Computed values

- the reaction Ta((CH3)3CN)* → TaN* + CH3C(CH3)CH3* on N-terminated ε-TaN(10-11): RPBE//rev-vdW-DF2 (remark: this method puts whole depositions too far uphill) reaction energy for separately adsorbed reactants and products -0.64 eV
- Si(111), with one H on each top Si atom, etch step (*Si)3SiF + H2O2(g) → (*Si)2SiF(OH) + *Si(OH) (H2O2 breaking the Si-Si back bond), 1.15 nm² cell: r2SCAN+rVV10 (remark: not checked against measurements) ΔE from the separated reactants to the product -3.77 eV
- elementary step NH3* → NH2* + H* on Mo(110) precovered with 2.3 cyclopentadienyl groups per nm², supercell area of 1.75 nm²: r2SCAN+rVV10//rev-vdW-DF2 (remark: not checked against measurements) reaction energy for separately adsorbed reactants and products -1.11 eV
- bare W(110) slab, reaction PC4H11O3* → PC4H10O2* + HO* at a full inhibitor layer of butylphosphonic acid (bound by BuPO3H2 → PC4H10O3* + ½ H2; 5.4 per nm²), surface cell area 1.48 nm²: r2SCAN+rVV10 (remark: this method missed its lab check on layers' densities and losses; other bonds change too; the initial surface has a lower form; the products may lie far above their lowest places) reaction energy before product desorption -0.06 eV
- OH-terminated amorphous SiO2 (4.1 OH nm⁻²), reaction O-H* + MoCl5 → O-MoCl4* + HCl at a full inhibitor layer of (3-aminopropyl)triethoxysilane (bound by APTES + H* → SiC7H18NO2* + C2H6O; 1.4 per nm²), less one molecule per cell,, surface cell area 1.45 nm²: r2SCAN+rVV10 (remark: not checked against measurements; one patch of a glass that a learned potential made; the separated products may be too high; the slab has a lower form) overall reaction energy, separated reactants to separated products -0.43 eV
- COOH(a) → CO(a) + OH(a) at the Si-terminated NbSi2(10-12) surface: optB88-vdW//rev-vdW-DF2 (remark: not checked against measurements) reaction energy for separately adsorbed reactants and products -1.17 eV
- bare Ru(0001) slab, reaction [C2H5O]* + Hf(MeCp)2Me(OMe) → Me* + [C2H5O]Hf(MeCp)2(OMe) (Hf(MeCp)2Me(OMe) = methoxo(methyl)bis(methylcyclopentadienyl)hafnium) at a full inhibitor layer of ethanol (bound by EtOH → C2H5O* + ½ H2; 5.7 per nm²), less one molecule per cell,, surface cell area 1.57 nm²: rev-vdW-DF2//r2SCAN+rVV10 (remark: not checked against measurements) ΔE_rxn (separated reactants → adsorbed products) -0.38 eV
- loss of one H atom from adsorbed AlHCl to the Al/Rh-terminated RhAl(110) surface, leaving AlCl* and H*: optB88-vdW//rev-vdW-DF2 (remark: this method puts whole depositions too far uphill; a bond is so stretched that an adsorbate may be little more than its pieces) reaction energy for separately adsorbed reactants and products -0.13 eV
- surface reaction HCHO(ads) → CH2(ads) + O(ads) on C49-TiSi2(021) with Si termination (lattice parameters a < c < b): rev-vdW-DF2 (remark: not checked against measurements; the surface itself rearranges) reaction energy for separately adsorbed reactants and products -1.16 eV
- amorphous Si3N4 with 4.3 NH2 and 4.3 NH per nm², reaction N-H* + PH3 → N-PH2* + H2, 1.16 nm² cell: optB88-vdW//r2SCAN+rVV10 (remark: not checked against measurements; its edge-sharing tetrahedra may be unusually reactive; one patch of a glass that a learned potential made; the slab has a lower form) ΔE_rxn (separated reactants → adsorbed products) 0.05 eV, overall reaction energy, separated reactants to separated products 0.17 eV, ΔE_des (gaseous product) 0.12 eV
- reaction Si(CH3)2(N(C(CH3)(NCH(CH3)2))(CH(CH3)2))* → iPr-amd* + Si(CH3)2* on Cu(111), iPr-amd: N,N'-diisopropylacetamidinate: RPBE//rev-vdW-DF2 (remark: not checked against measurements) reaction energy for separately adsorbed reactants and products 0.14 eV
- otherwise H-passivated Si(001)-2×1 surface, reaction Br* + H* → HBr(g) (recombinative desorption) at neighbouring atoms of two dimers in one row (Ge-Br and Ge-H), 2.36 nm² supercell: rev-vdW-DF2//r2SCAN+rVV10 (remark: not checked against measurements) reaction energy including product desorption 2.42 eV
- OH-terminated amorphous Ta2O5 (4.7 OH nm⁻²), reaction O-H* + MoO2Cl2 → O-MoO2Cl* + HCl at a full inhibitor layer of acetic acid (bound by AcOH + OH* → C2H3O2* + H2O; 3.9 per nm²), less one molecule per cell,, surface cell area 1.27 nm²: ωB97M-V//r2SCAN+rVV10 (remark: not checked against measurements; one patch of a glass that a learned potential made; other bonds change too; the slab has a lower form) ΔE_rxn (separated reactants → adsorbed products) -1.06 eV, overall reaction energy, separated reactants to separated products -0.67 eV
- the reaction cyclo[C(CHC)CHCHCHCH]* → CHCHCHCHCCHC* on Ir(111): RPBE//rev-vdW-DF2 (remark: not checked against measurements) reaction energy for separately adsorbed reactants and products 0.06 eV
- amorphous SiCN:H dielectric whose H atomic fraction is 39% (represented by Si36N22C28H54), reaction Si-C + H2 → Si-H + H-C of one molecule with one Si-C bond, single site chosen for a low-energy transition state: bond length 1.92 Å, Si under attack with 2 N and 2 C neighbors, departing C with 1 H and 3 Si neighbors and angles to the bond of 93°, 102° and 146°: r2SCAN+rVV10 (remark: this method missed its lab check on reaction energies; the glass is a bond-switching model) E(product) − E(empty glass) − E(free molecule) -0.33 eV
- reaction Co(PF3)* → Co* + PF3* on Co/Si-terminated CoSi(100) precovered with 15.4 Si per nm², supercell area of 1.17 nm²: rev-vdW-DF2 (remark: this method puts whole depositions too far uphill; the surface itself rearranges; the layer rearranges into a higher form than its reference, and a lower one may exist) reaction energy for separately adsorbed reactants and products 0.51 eV